{"compound": "Mo growth on Mo(110) by thermal ALD, half-cycle A: MoO2Br2, half-cycle B: HCHO", "system": "doses: 10 Pa for 2 s then 100 Pa for 10 s, with 5 s purges", "method": "a mean-field microkinetic model on r²SCAN+rVV10//rev-vdW-DF2 (worse than guessing on published processes)", "remark": "this model missed its lab check; saturation is unsure, as dense layers rebuild the surface; no growth of Mo, with solid MoO2 favoured; that may be false, as this functional puts deposition too far uphill", "net areal density of Mo atoms added per cycle at 400 °C [atoms/nm²]": 0.00}